At the r²SCAN-L level, a neutral Sc-on-Mg antisite in MgSc2Ru4Al (space group P4/mmm) (32-atom cell, from the pure elements) (remark: doubtful: it includes the strain energy of another functional's geometry) shows a defect formation energy of -1.46 eV.